Calculated properties

formula, symmetry, method, remark, "energy of mixing ΔE_mix (reference states: Pd3Sn and Pd3Al, both in space group Pm-3m) [meV per atom]"
Sn2AlPd9, P-3m1, WC, doubtful: it includes the strain energy of another functional's geometry, 15.28
Pd9Al2Sn, P-3m1, DFT (PBEsol), doubtful: the cell and its end members may not have kept one structure, 11.66